Simulation summary

Compound & Symmetry & Functional & Result \\
\hline
Au4Mg4Ba3 & No. 71 & r²SCAN & average volume per atom 27.2 Å³/atom \\
Na2Tl2IrO6 & C2/m & r²SCAN & size of the spin moment per iridium atom with spin-orbit interaction included 0.44 μB; spin contribution to the total magnetic moment with SOC 0.87 μB per formula unit \\
C15H15ClF3NO3S & No. 2 & r²SCAN+rVV10 & electric field gradient Vzz at N -6.97 ×10²¹ V/m²; quadrupole asymmetry parameter for nitrogen 0.41; absolute value of eQV_zz/h at the nitrogen nucleus 3.44 MHz; N NQR frequency ν_NQR (highest line) 2.93 MHz; electric field gradient Vzz at S 16.6 ×10²¹ V/m²; quadrupole asymmetry parameter for sulfur 0.58 \\
Ga2Ca2Sr3 & No. 12 & r²SCAN & plasma frequency 2.72 eV; rms Fermi velocity ⟨v_F²⟩^(1/2) 4.12 ×10⁵ m/s; ρλ 31.6 ×10⁻¹⁶ Ω m²; minimum unscreened plasma frequency 1.13 eV; ωp,max 3.70 eV; resistivity scaling figure of merit ρλ for the best axis 19.6 ×10⁻¹⁶ Ω m² \\